Calculated properties

SevenNet-0 (machine-learned potential) gives a (100)-oriented surface of Ir$_2$PdSi$_2$ (space group P4/mbm, tetragonal) (slab thickness = 17.5 Å) a surface energy of 1.06 J m-2.
HISS gives a (010)-oriented surface of Rb$_2$LiVS$_4$ (space group Fddd, orthorhombic) (slab thickness = 9.8 Å) an electron affinity of 3.67 eV.